SiCl3OH(a) → SiCl2OH(a) + Cl(a) on the Si-terminated (110) face of Mo5Si3
functional: rev-vdW-DF2
Si-Cl distance in the transition state (breaking bond): 2.19 Å
magnitude of the transition state's imaginary frequency (rigid slab): 83 cm-1
net Bader charge on the adsorbate in the transition state: -0.24 e
zero-point correction to the forward barrier: -0.01 eV

SiCl3–Cl bond-breaking step SiCl4* → SiCl3* + Cl* on Ni-terminated δ-Ni2Si(100) (b < a < c) with 7.6 O nm⁻² preadsorbed, 1.05 nm² cell
functional: rev-vdW-DF2
remark: the layer has a lower arrangement that the search missed; the surface itself rearranges; counts from the reactant's rearranged layer; may include a further rebuilding of the surface
Si-Cl distance in the transition state (breaking bond): 2.18 Å
magnitude of the transition state's imaginary frequency (rigid slab): 59 cm-1
net Bader charge on the adsorbate in the transition state: -0.02 e
zero-point correction to the forward barrier: -0.02 eV